Computed values

Crystal & Case & Theory & Remark & Mean Cu-H nearest-neighbour distance for bonds between added atoms and the substrate [angstrom] \\
\hline
H-covered fcc Cu(111) with one adatom in each (1×1) surface unit cell in an ordered array & primitive surface cell & DFT-r2SCAN & the layer's order was imposed & 1.68 \\